Simulation summary

compound & case & functional & remark & vertical level above valence band of 4H-SiC (charge +2 to +1) [eV] & relaxation energy after the vertical transition (charge +2 to +1) [eV] & mass-weighted displacement ΔQ between the charge states (+2/+1) [amu^½ Å] \\
\hline
interstitial H near the interface of nitrided SiO2 on the polar faces of 4H-SiC & 1.5 Å into the amorphous SiO2 from interface 1, the Si face, (0001), of 4H-SiC against nitrided SiO2, bonded to 1 C at charge +2, bonded to 1 C at charge -1 & hybrid DFT (HSE06) & one site in one model; one charge is only metastable; includes a wider rearrangement of the stack; not converged with the cell's size; this method missed its lab check; includes rebonding & 1.61 & 2.02 & 16.8 \\